Computed values

Task: estimate the TASK result for an O monovacancy near the interface of Al2O3-capped, In-terminated InP(001) (3.3 Å into the amorphous Al2O3 from interface 2, the lower cation-terminated (001) face of InP against Al2O3, at a site bonded to 3 Al) (remark: one site in one model; a nearby site is lower; a lower state of another sort isn't counted; includes a wider rearrangement of the stack; a lower structure may be missing; the same calculation in HSE06 missed its lab check).
Answer: transition level above valence band of InP (+2/0) 1.76 eV